DFT results

Ba2ZnAsBi [P21/m] / r2SCAN / mean electron effective mass: 0.24 electron masses
Li2BaGeO4 [I-42m] / r2SCAN / mean electron effective mass: 0.47 electron masses
BeAg2SnS4 [I-4] / PBEsol / mean electron effective mass: 0.16 electron masses
ordered HfS1.2Se0.8 [C2/m] / r2SCAN+rVV10 (remark: doubtful) / mean electron effective mass: 0.58 electron masses